Calculated properties

formula; system; theory; remark; Bader charge of the kicked Si (before the kick) [e]; mean Bader charge of the Si bonded to it (before the kick) [e]
pristine Si(100) in the p(2×2) buckled-dimer reconstruction after an uptake of 5.1 Br atoms nm⁻²; recoil ejection of SiBr from the surface, T = 0 K, supercell area 1.18 nm², outward normal recoil of the whole SiBr species, with its Si atom 2.10 Å deeper than the topmost atom and 3 Si–Si bonds to the surface; r2SCAN meta-GGA; Bader's method divides the host's own bonds unreliably; 0.66; 0.18